Compound & Symmetry & System & Functional & Remark & Result \\
\hline
β-Si3N4(0001) covered with NH2 (6.0 nm⁻²) and NH (6.0 nm⁻²) & - & band of the Si-N stretch of NH2 bonded to Si (mixed with the motion of the slab's own bonds; one mode per cell) at the reacting site before the step N-H* + SiH2I2 → N-SiH2I* + HI, slab model with a cell area of 1.5 nm² & PBEsol & not checked against measurements; rough, from few k-points & infrared intensity (per cell, summed over both in-plane directions) 160 km/mol \\
diffusion of Ge along the fcc Au Σ5 (310)[001] symmetric tilt GB & - & - & RPBE & the same calculation in r2SCAN missed its lab check & activation energy including any defect formation (along [1-30]) 0.51 eV \\
Pd9Zr5P7 & Amm2, No. 38 & r2SCAN-relaxed structure, a < c < b & HSE06 & - & ballistic conductance per area (across the (001) plane) 0.143 ×10¹⁵ S/m²; ballistic conductance per area (across the (100) plane) 0.152 ×10¹⁵ S/m²; ballistic conductance per area (across the (010) plane) 0.102 ×10¹⁵ S/m²; ballistic conductance per area (across the (110) plane) 0.152 ×10¹⁵ S/m²; ballistic conductance per area (across the (101) plane) 0.162 ×10¹⁵ S/m²; ballistic conductance per area (across the (011) plane) 0.142 ×10¹⁵ S/m² \\
m-HfO2(-111), initially bare, θ(HF) = 1.5 nm⁻² & - & reaction HF(g) → HF(surface, split or whole), in-plane supercell area: 1.31 nm2 & HSE06//r2SCAN+rVV10 & not checked against measurements & mean reaction energy (from zero up to this coverage) -1.88 eV; mean reaction energy (from 0.8 per nm² up to this coverage) -1.90 eV \\
single Nb adatom on freestanding graphene with a four-atom hole (one C and its three neighbours) passivated by one H per rim atom (6 rim atoms) & - & - & r2SCAN+rVV10 & this method missed its lab check; a lower state that displaces an atom of the sheet isn't counted & binding energy (at its deepest site, against the free atom, positive if bound) 2.99 eV; energy relative to bulk Nb (at its deepest site) 3.78 eV; energy relative to an adatom on the pristine sheet (at its deepest site) -1.74 eV \\
amorphous In-Ga-Zn-O (In:Ga:Zn = 4:2:3) & - & O atom (bonded to 2 In and 2 Zn at 1.98 to 2.25 Å), quenched sample no. 3, free of defects & HSE06 on r2SCAN geometries & such values missed their lab check; a learned potential made the glass; the sign means little, as η is near 1 & quadrupole coupling C_Q of ¹⁷O -2.29 MHz \\
nickel monoaluminide & Pm-3m, No. 221 & (123)[-1-11] shear loading, all other σ_ij = 0 & r2SCAN & - & strain normal to the plane (at 36.8% shear strain) 6.1 %; strain normal to the plane (at 38.5% shear strain) 6.0 %; strain normal to the plane (at 42% shear strain) 5.7 %; strain normal to the plane (at 45.5% shear strain) 5.2 % \\
gas-phase ion-pair formation e⁻ + GaH2(NHMe) → GaH2⁻ + NHMe⁺ (rearranged) + e⁻ & - & - & PBE0-D3(BJ)//ωB97X-D3(BJ) & not checked against measurements & thermochemical threshold energy at 0 K 8.52 eV \\
polar orthorhombic (Pca21) ZrO2 with La on 6.25% of the cation sites and compensating vacancies on 1.56% of the O sites & - & (001) film at +1% biaxial strain, one quasi-random Zr30La2O63 cell, single domain, axis 1 the long one and 3 along the polarization as counted from fluorite & r2SCAN+rVV10 & not checked against measurements & elastic constant C11 291 GPa; elastic constant C22 343 GPa; elastic constant C33 337 GPa; elastic constant C23 111 GPa; elastic constant C13 89 GPa; elastic constant C12 104 GPa \\
CH3CH(CH3)NC(CH3)N* + O* → CH3C(CH3)NC(CH3)N* + OH* on Cu(111) & - & - & rev-vdW-DF2 & not checked against measurements & reaction energy (each species adsorbed separately) -0.13 eV \\
monoclinic Hf0.5Zr0.5O2, space group P21/c, doped with magnesium (3.12% of cation sites) and containing 1.56% compensating oxygen vacancies & - & coherent with the (111) plane of the polar phase at -2% biaxial strain, in its own most stable orientation, one SQS supercell (Zr16Hf15MgO63) & r2SCAN+rVV10 & the monoclinic phase is strongly distorted & effective coordination number of O 3.3; mean bond length of O 2.120 Å \\
amorphous InGaZnO4 of low density (5.24 g/cm³) & - & O atom (bonded to 2 In and 2 Zn; 3.39 Å from the defect) at interstitial H (charge -1; as a hydroxyl; nearest metals Zn at 2.5 Å, In at 2.7 Å, In at 2.9 Å, Zn at 3.0 Å and In at 3.4 Å) & r2SCAN & not checked against measurements; a learned potential made the glass; the structure isn't a minimum in HSE06; it may ionize in a larger cell; metals trap two of the electrons, and in HSE06 such forms are almost never as stable as charge +1; without the cell's charged background, about 0.2 eV higher per unit of positive charge; with the core hole its sign may differ & initial-state O 1s binding-energy shift (relative to its element's mean in the defect-free film) -0.78 eV; initial-state O 1s binding-energy shift (relative to the same atom without the defect) -0.88 eV \\
monoclinic zirconia & - & Al–C complex (Al_Zr–C_O), charge +3, at a 3-fold site of O, C1 symmetry, local vibrational mode: the 2nd highest of 3, mainly a stretch of O-C & r2SCAN & its lab check passed, but had no case like this & isotope shift of the harmonic wavenumber (¹³C in place of ¹²C at the defect's C) -33.5 cm-1; isotope shift of the harmonic wavenumber (¹⁸O in place of ¹⁶O at an O 1.31 Å from the defect's C) -21.2 cm-1 \\
polycrystalline MnP-type NiSi interconnect line with no liner & - & aspect ratio 2, 295 K, diffuse walls, grain length = line width & r2SCAN + a Boltzmann-Landauer line model & not checked against measurements; some of the line model's inputs missed their lab checks; the grain boundaries' resistance may not be converged; the grain boundaries' resistance may depend on the cell & resistivity added by grain-boundary scattering (10 nm wide trench) 21.4 μΩ cm; resistivity added by grain-boundary scattering (20 nm wide trench) 10.7 μΩ cm \\
bare Ru(0001) & - & reaction Ti(NMe2)4 → Ti(NMe2)3* + NMe2* (Ti(NMe2)4 = tetrakis(dimethylamido)titanium) at a full inhibitor layer of acetylacetone (enol) (bound by Hacac → C5H7O2* + ½ H2; 2.5 per nm²), less one molecule per cell,, 1.57 nm² cell, gas at 10 Pa & transition-state theory on optB88-vdW//r2SCAN+rVV10 & not checked against measurements; a product has no bond to the surface, and might desorb; from a constrained structure, not a true saddle; the inhibitors move aside, over an unknown barrier; the product can fall back, so it assumes a further step that takes 1 s; with estimated vibrations & log10 of the net rate per site in s⁻¹, ignoring competing reactions (150 °C) -23.3; log10 of the net rate per site in s⁻¹, ignoring competing reactions (250 °C) -22.8; log10 of the net rate per site in s⁻¹, ignoring competing reactions (350 °C) -22.3 \\
initially pristine α-Al2O3(0001) after substitution of 2 Cl for each of 2.9 O atoms per nm² & - & in-plane supercell area: 1.37 nm2 & r2SCAN+rVV10 & from a provisional projection & mean Cl-Al ICOHP (added Cl bonded to 1 Al) -7.64 eV; mean Cl-Al bond order ICOBI (added Cl bonded to 1 Al) 0.91 \\